crystal, symmetry, system, method, result
C2N2 (cyanogen), Pbca, P = 3 GPa, HSE06+D3, lowest optical phonon at the zone centre (negative if imaginary) 65.48 cm⁻¹
Co2CaSiSb, I4mm, "(001) biaxial strain, ε = +2.4%", DFT (PBEsol), lowest optical phonon at the zone centre (negative if imaginary) 134.5 cm⁻¹
Ga3BP4, P-4m2, -, DFT-LDA, lowest optical phonon at the zone centre (negative if imaginary) 83.99 cm⁻¹
Cu2NiCa, R3m, -, DFT (PBEsol), lowest optical phonon at the zone centre (negative if imaginary) 91.55 cm⁻¹; resistivity from phonons at 300 K (in the basal plane) 4.710 μΩ cm; resistivity from phonons at 300 K (along c) 15.85 μΩ cm; electron-phonon coupling constant λ 0.174; electrons' mean free path at 300 K 19.88 nm